Calculated properties

Sc3Te3Se [I4132]
functional: r2SCAN+rVV10
average volume per atom: 26.3 Å^3/atom

(201) WP3 surface [Pnma]
functional: r²SCAN
work function φ: 5.17 eV

1T-VSe2
functional: r²SCAN
remark: the magnetic order is undecided
magnetization M: 0.36 Bohr magnetons per atom

Hg10Zn6BeTcO18 [P1]
functional: HSE06
computed energy gap: 1.90 eV